DFT results

crystal, case, functional, remark, result
amorphous Al2O3 between Ru(0001) electrodes, O atom (bonded to 3 Al at 1.78 to 1.91 Å; 5.0 Å into the amorphous Al2O3 from the electrode's outer plane) in a stack, r²SCAN ΔSCF, "atoms' shifts narrowly missed their lab check; one small model of the interface; the stack has a lower, rebuilt form; the shift's zero is unsure by a few tenths of an eV", O 1s CLS vs. mean BE in a-Al₂O₃ at 3–5.5 Å from the metal -0.34 eV
bromine–cadmium neutral-atom pair in isolation, "lowest electronic state found, relative to the separated-atom limit", scalar-relativistic MP2, not checked against measurements, E_int at R = 0.45 Å 3426.7 eV; E_int at R = 0.5 Å 2457.7 eV; E_int at R = 0.6 Å 1376.6 eV; E_int at R = 0.7 Å 828.8 eV; E_int at R = 0.8 Å 510.0 eV; E_int at R = 0.9 Å 311.5 eV
a-In–Ga–Zn–O with cation ratio In:Ga:Zn = 5:1:6, "O atom (bonded to 3 In and 1 Zn; 3.36 Å from the defect) at an O vacancy holding one H (charge +1; as H on metal; the missing O was bonded to 1 In and 3 Zn; nearest metals Zn at 1.8 Å, In at 2.1 Å, Zn at 2.4 Å, Zn at 2.4 Å and In at 3.6 Å)", r2SCAN, "not checked against measurements; a learned potential made the glass; without the cell's charged background, about 0.2 eV higher per unit of positive charge; with the core hole its sign may differ", "initial-state O 1s binding energy relative to the average for oxygen in the defect-free film 0.31 eV; O 1s binding energy shift without final-state effects, relative to the same atom in the absence of the defect 0.16 eV"
amorphous Al2O3 between Mo(110) electrodes, "model's 2 Mo atoms bonded to nine Mo, one Al and one O in the electrode in a stack", PBEsol on r²SCAN geometries, "atoms' shifts narrowly missed their lab check; one small model of the interface; the stack has a lower, rebuilt form", "mean ΔE_B(Mo 3d) (initial state, relative to the electrode-interior mean) 0.11 eV; lowest Mo 3d binding energy shift in the initial-state approximation, relative to the average binding energy in the electrode interior 0.05 eV; maximum initial-state contribution to the Mo 3d binding-energy shift, measured from the mean line inside the electrode 0.18 eV"
"Cu native-oxide surrogate, Cu₂O(100) with 5.6 bridging OH per square nanometer", "reaction HfCl4 → HfCl3* + Cl* at a full inhibitor layer of acetylacetone (enol) (bound by Hacac + OH* → C5H7O2* + H2O; 2.8 per nm²), 1.43 nm² of surface per supercell", HSE06-D3(BJ)//r²SCAN+rVV10, "not checked against measurements; from a constrained structure, not a true saddle; the top may be a constrained point on the way into the layer", "ΔE_TS (vs. separated reactants) 0.00 eV; transition-state destabilization by the inhibitor (positive if raised), inhibited minus uninhibited surface at their respective best sites 1.27 eV"
gas-phase reaction GePhCl3 → GeCl3 + Ph, -, PBE0-D3(BJ), -, "d_reactant(Ge-C), leaving ligand 1.915 angstrom; total WMBO to the leaving ligand 0.86; k_rel (relaxed force constant) of the bond undergoing dissociation 288 N/m; net Bader charge on the leaving group in the reactant -0.26 e; non-ZPE-corrected dissociation energy to fragments in their unrelaxed geometries 369 kJ mol⁻¹"
the aqueous cleavage of the Si-N bond of Si(OSi(OH)3)(OH)2-NHSiH3 (a cluster model of nitride with silica on it) by water, "3 further explicit waters, in pure water, associative path", ωB97M-V/SMD//B3LYP-D4, this method missed its lab check, "Gibbs free energy of the reactant complex relative to the separated reactants at 25 °C 3.2 kJ mol⁻¹; free energy of the Si–O bond-forming transition state TS1 relative to the isolated reactants at 25 °C 74.3 kJ mol⁻¹; G(first intermediate, adduct) − G(separated reactants) at 25 °C 68.8 kJ mol⁻¹; Gibbs free energy of the second intermediate (adduct) relative to the separated reactants at 25 °C 18.7 kJ mol⁻¹; G_rel of the 3rd TS (Si-N bond-breaking step, T = 25 °C, zero at isolated reactants) 20.1 kJ mol⁻¹; Gibbs free energy of the product complex relative to the separated reactants at 25 °C -24.5 kJ mol⁻¹"
a-In–Ga–Zn–O with cation ratio In:Ga:Zn = 2:1:2, "Zn atom (bonded to 4 O; 4.00 Å from the defect) at an O vacancy holding one H (charge +1; as H on metal; the missing O was bonded to 1 In, 1 Ga and 1 Zn; nearest metals Ga at 1.8 Å, Zn at 1.9 Å, In at 2.2 Å, In at 3.5 Å and Ga at 3.5 Å)", LAK on r²SCAN geometries, such values missed their lab check; a learned potential made the glass, ⁶⁷Zn quadrupolar coupling constant C_Q 30.8 MHz